Calculated properties

r²SCAN+rVV10 run on ordered GaTe0.5S0.5 (Cm, monoclinic), Si-for-Ga substitution (SiGa) (site 1 of 6), substitution level 1/18 (remark: doubtful) finished: substitution energy = 1.58 eV
SevenNet-l3i5 (machine-learned potential) run on GaTi6Si (P-6m2, hexagonal), Al-for-Si substitution (AlSi), substitution level 1/6 finished: substitution energy = 0.70 eV
r²SCAN+rVV10 run on tetragonal Fe2B (I4/mcm), Ga substituting for Fe, 1 in 16 (remark: doubtful: it includes the strain energy of another functional's geometry) finished: substitution energy = 1.00 eV
PBEsol run on AlZnCuY3Mg3 (P-6, hexagonal), Sc-for-Y substitution (ScY), substitution level 1/9 finished: substitution energy = 0.26 eV
r²SCAN run on Al3In3P4As2 (P3m1, trigonal), Si-for-P substitution (SiP) (site 4 of 4), substitution level 1/12 finished: substitution energy = 2.20 eV
BEEF-vdW run on Al8CuWTi2 (Amm2, orthorhombic), Si-for-Al substitution (SiAl) (next to 6 Al, 2 Cu, 2 Ti and 2 W), substitution level 1/24 (remark: doubtful: it includes the strain energy of another functional's geometry) finished: substitution energy = 0.28 eV
PBEsol+D3(BJ) run on Na2SrO2 (P-3m1), La substituting for Sr, 1 in 6 (remark: doubtful: it includes the strain energy of another functional's geometry) finished: substitution energy = 0.24 eV
HSE06 run on SnAu3Ba2Sb4 (C222, orthorhombic), Sr-for-Ba substitution (SrBa), substitution level 1/6 finished: substitution energy = 0.58 eV